crystal	symmetry	theory	remark	net magnetic moment [μB per atom]
SnV3	No. 223	r2SCAN meta-GGA	-	0.0
LaPd2Si	Pnma	r2SCAN meta-GGA	-	0.0
NbTaHfO7	No. 1	r2SCAN+rVV10	-	0.0
ScHS	P63/mmc	HSEsol	-	0.0
AgFe2OF5	Amm2	r2SCAN+U	-	0.0
Zr3Fe	C2/m	r2SCAN meta-GGA	-	0.0
InMg2LiTe4	No. 82	HSEsol	-	0.0
CdHg4Pb2F10	No. 123	r2SCAN meta-GGA	-	0.0
Os2W2LaB4	No. 81	DFT (PBE)	-	0.0
Pt4Co5Lu	No. 139	r2SCAN meta-GGA	the magnetic order is undecided	1.0
AlBe2CuS4	No. 82	DFT (PBE)	-	0.0
AuK2RbSi4	No. 115	r2SCAN+rVV10	-	0.0
Ba2AsP5	Cm	r2SCAN+rVV10	-	0.0
Tl3PS4	No. 217	r2SCAN+rVV10	-	0.0
Ag2PSe3	R-3	optB86b-vdW	-	0.0
Cu2Cl3	Imm2	r2SCAN meta-GGA	-	0.2
SrN6	No. 70	r2SCAN+rVV10	-	0.0
AgCo3CrSe5	Cm	r2SCAN meta-GGA	-	0.0
Mn7La8CaO24	No. 2	r2SCAN+U	-	0.7
Pt2PaLu	No. 59	r2SCAN meta-GGA	-	0.0
YLuCl6	No. 5	DFT (PBE)	-	0.0
YLaCl6	No. 147	r2SCAN meta-GGA	-	0.0
CsSbCl6	No. 148	r2SCAN meta-GGA	-	0.0
Fe2PbSe4	No. 97	r2SCAN+rVV10	-	0.0
ZnErF5	No. 71	r2SCAN meta-GGA	4f moments left out	0.0
WNbKO6	No. 3	r2SCAN meta-GGA	-	0.0
spinel Ni3O4	-	DFT (PBE)	-	0.0
CdHgK	No. 46	r2SCAN meta-GGA	-	0.0
LiIn2AlCl6	P-3m1	r2SCAN+rVV10	-	0.0
LiCoCrO4	Imma	r2SCAN+U	-	0.0
SnAuAc	No. 186	r2SCAN+rVV10	-	0.0
Cu4Mg3Sc	No. 229	r2SCAN meta-GGA	-	0.0